Task: estimate the r²SCAN result for B impurity in strained Si(001) under I (ε = −4%, Δμ_I = −0.76 eV).
Answer: surface-clearing potential -0.970 eV, averaged surface stress -0.669 N/m, absolute chemical potential offset from the nearest phase boundary 0.076 eV and energy change on segregation -0.0667 eV